Simulation summary

compound; space group; system; functional; result; expt.
TiTaO4; P2/c; -; r²SCAN+rVV10; calculated bandgap energy 0.00 eV; -
Ni2Ru3Mo5; No. 8; at 2.5 gigapascals; r²SCAN; "maximum distance from Ni to its first-shell neighbors 2.925 angstrom; volume strain εV -0.904 %"; -
AlYSc2N4; No. 99; -; r²SCAN; calculated bandgap energy 0.38 eV; -
manganese(III) fluoride (MnF3); No. 221; FM spin arrangement; OFR2; "DOS near EF (about ±0.4 eV) 0.141 states/eV per atom; near-EF spin polarization 100 %; largest on-site spin moment 3.747 Bohr magnetons"; MnF3 (monoclinic, C2/c): ordered moment 4 μB (for Mn, 4.2 K)